1. rock salt TiN (space group Fm-3m), uniaxial strain ∥ [001]: +1%: MEAM (force field) total energy per atom referenced to zero strain 1.737 meV/atom, uniaxial stress (+ tensile, − compressive) 5.755 GPa